First-principles data

Crystal	Space group	System	Functional	Remark	Result
monoclinic HfO2	P21/c	S on O's site next to interstitial Cu, charge -1, on the O site with 3 Hf at 2.04 to 2.14 Å, atom: Hf with 6 O at 2.13 to 2.36 Å, 1 S at 2.38 Å and 1 Cu at 2.65 Å, 2.2 Å from the defect	r2SCAN meta-GGA	-	Bader charge of Hf (ground state) 2.38 e; change in the Bader charge of Hf (from the perfect crystal) -0.28 e
an O vacancy near the interface of amorphous Al2O3 on β-Ga2O3(-201)	-	1.4 Å into the amorphous Al2O3 from interface 1, at a site bonded to 3 Al	HSE06 hybrid DFT	one site in one model; a lower structure may be missing; this method missed its lab check	effective correlation energy U (charge +1) -0.67 eV
aqueous-phase reaction between S(O)2(OH)(OOH) and SiH(SiH3)(OSiH3)2 forming H2SO4 and SiH(OSiH3)3	-	undissociated molecules at 1 mol/L in pure water, no explicit solvent	r²SCAN-D4/SMD//B3LYP-D4	checked against only a few measurements	Gibbs energy of reaction at 25 °C -555.4 kJ/mol
single Bi atom adsorbed at a close-packed step of Pt(100)	-	-	transition-state theory on PBEsol with r²SCAN+rVV10's prefactor	the same calculation in r2SCAN+rVV10 missed its lab check on barriers	rate per path of hopping on the terrace (25 °C) 2.5e-06 s⁻¹; rate per path of hopping on the terrace (100 °C) 0.0098 s⁻¹; rate per path of hopping on the terrace (250 °C) 120 s⁻¹; rate per path of hopping on the terrace (400 °C) 22000 s⁻¹
atomic O on the stepped (211) facet of Ir	-	the most weakly bound atom of an adsorbed layer of 5.5 O atoms/nm² (4 per cell), with the others left on the surface, most stable site	rev-vdW-DF2	-	height of O above the clean surface's top atoms 1.50 Å; distance from O to the nearest Ir 1.94 Å; distance from O to the nearest other O of the layer 2.73 Å; Bader charge of O -0.64 e
interfacial Pd in the Rh(111)/SiO2(0001) coincidence interface (crystalline SiO2, α-quartz structure, O-terminated)	-	one solute atom per 0.81 nm², matched at 13:4 surface cells, rotated by 13.9°, SiO2 strained by -1.5% and -1.5%	r2SCAN meta-GGA	this method missed its lab check; an idealized interface, with no sites tried inside the SiO2; the host has moments that may be an artifact; the fracture surfaces are metastable; the bare oxygen-rich face may have a lower form	Rice-Wang change in the work of separation per solute atom (negative if embrittling) (solute on the Rh fracture surface) -0.53 eV; change in the work of separation per area (solute on the Rh fracture surface) -0.10 J/m²
C2H5(a) → CH3CH(a) + H(a) on the Al-terminated (100) face of NiAl	-	-	RPBE//rev-vdW-DF2	not checked against measurements	reaction energy (each species adsorbed separately) -0.05 eV
delafossite CoPtO2	-	-	r²SCAN + spin-orbit coupling	not checked against measurements	electron-phonon coupling constant λ 0.0610; transport electron-phonon coupling constant λ_tr (along a) 0.0640; transport electron-phonon coupling constant λ_tr (along c) 0.0617; logarithmic average phonon energy ω_log 16.8 meV
NbAs	I41md	free-standing 0.69 nm thick (100) film, 4 atomic layers, with 2.4 O atoms/nm² adsorbed in an ordered layer on the top face	PBEsol + non-self-consistent spin-orbit coupling on rescaled r²SCAN geometries	a slightly lower magnetic state may exist	density of states at the Fermi level (per atom of the conductor) 0.766 states/(eV atom)
gaseous PMe2(OiPr)	-	name: isopropoxydimethylphosphine	G0W0@ωB97X-D3(BJ)//ωB97X-D3(BJ)	-	binding energy of occupied level 1 (counted from the highest, with levels of like energy grouped) 8.7 eV; binding energy of occupied level 2 (counted from the highest, with levels of like energy grouped) 10.1 eV; binding energy of occupied level 3 (counted from the highest, with levels of like energy grouped) 11.6 eV; binding energy of occupied level 4 (counted from the highest, with levels of like energy grouped) 12.1 eV; binding energy of occupied level 5 (counted from the highest, with levels of like energy grouped) 13.0 eV; binding energy of occupied level 6 (counted from the highest, with levels of like energy grouped) 13.2 eV
dissociation of adsorbed CH3OH into adsorbed CH2OH and H on Ru(0001) with 1.3 preadsorbed Cp ligands per nm²	-	1.59 nm² cell	r²SCAN+rVV10//rev-vdW-DF2	the same calculation in rev-vdW-DF2 missed its lab check on clean surfaces' barriers; any barrier to entering the layer is left out	energy of the transition state relative to the gas-phase reactant -0.15 eV
polar orthorhombic (Pca21) HfO2 with Y on 12.5% of the cation sites and compensating vacancies on 3.12% of the O sites	-	(001) film at 0% biaxial strain, one quasi-random Hf28Y4O62 cell, uniform polarization reversal through the tetragonal structure	r²SCAN+rVV10	not checked against measurements; the tetragonal structure is distorted	switching barrier 40.4 meV per formula unit; energy of the reversed state relative to the start, with the dopants left in place 36.9 meV per formula unit; spontaneous polarization (half the charge switched along c) 37.5 μC/cm²